Computed values

Formula  Space group  Case  Method  Calculated band-gap energy [eV]
Zr3SSe5  P3m1  -  HSE06+D3(BJ)  1.0
Ca3PbS4  P4/mmm  at 8 GPa  HSE06 hybrid DFT  1.4
BSeCl  Amm2  +1% uniaxial strain along [010]  DFT-LDA  1.7
LaScTa2O8  C2  -1% biaxial strain in the (100) plane  GGA-PBEsol  3.7
BaSrAg2Sb2  P-3m1  -  TASK  0.7
CsRbCaThSe4  P2/m  -  GGA-PBEsol  1.9
Mg2EuAs2  P-3m1  -1.5% biaxial strain in the (0001) plane  DFT-LDA  0.0
SrBePH  P3m1  on the lattice of CaBePH  r2SCAN meta-GGA  1.6
PbAl2Si2O8  P-3  -  r2SCAN meta-GGA  4.8
Sc2Sb  P4/nmm  -  HSE06 hybrid DFT  0.0
In2AlBAs4  Amm2  +0.75% biaxial strain in the (001) plane  N12  0.0
HfCu6Ga  P4/mmm  on the lattice of HfRh6Ga  HSE06 hybrid DFT  0.0